DFT results

[rev-vdW-DF2] N(CH3)2 ligand loss, Mo((CH3)3CN)2(N(CH3)2)2(ads) → Mo((CH3)3CN)2(N(CH3)2)(ads) + N(CH3)2(ads), on Mo(321) with 5.4 Al atoms/nm² preadsorbed, supercell area of 1.67 nm²: Mo–N distance in the transition state, breaking bond = 2.92 angstrom, modulus of the imaginary harmonic frequency of the transition structure on a rigid slab = 78 cm-1, Q_ads^TS (Bader, net) = -2.07 e, change in forward activation energy on including zero-point energy = -0.04 eV